quartz (silicon(IV) oxide) [P3221, no. 154], nearest-neighbor Na_i–C_Si pair, charge +1, C1 symmetry, local vibrational mode: the highest of 5, in a phonon gap | RPBE at r²SCAN's lattice (remark: its lab check passed, but had no case like this) | harmonic wavenumber: 977 1/cm
chlorine-terminated Si(110) surface, band of the Si-Cl stretch of Cl bonded to Si (one mode per cell) at the reacting site before the step H(g) + Cl* → HCl(g) (at a surface Si atom), cell area 1.3 nm² | rev-vdW-DF2 | harmonic wavenumber: 535 1/cm